DFT results

formula & space group & case & method & remark & result \\
\hline
Hf3SrBaSe8 & Cm & - & DFT (PBEsol) & without LO-TO splitting & top optical phonon 212 cm-1 \\
VSi2 & Cmcm & on the lattice of TiSi2 & r2SCAN+rVV10 & - & density of states within about 0.2 eV of the Fermi level 0.487 states/eV per atom \\
La$_2$TeH$_4$ & R-3m, no. 166 & - & mBEEF & doubtful & mean electron mass 0.99 m_e \\
Ba$_4$Cu$_2$AsP & P2/m, no. 10 & - & HISS & - & volume 39.0 Å³/atom \\